Simulation summary

Within r²SCAN shifted to the HSE06 gap, SrCuCrS3 (P21/m) is found to have a refractive index at long wavelengths of 2.70, an electronic permittivity of 7.29, a refractive index at 589 nm of 3.09, a birefringence at long wavelengths of 0.236, a birefringence at 589 nm of 0.449 and an onset of direct absorption at 1 per μm of 1.64 eV. C10H7BrClNO (P-1) was studied in r²SCAN+rVV10, where its electrons per atom (filled shells, N 2p) equals 3.5, its band centre from the valence band top (filled shells, N 2p) equals -3.56 eV, its electrons per atom (filled shells, Br 4p) equals 5.1, its band centre from the valence band top (filled shells, Br 4p) equals -2.16 eV, its electrons per atom (filled shells, Cl 3p) equals 5.1 and its band centre from the valence band top (filled shells, Cl 3p) equals -3.44 eV.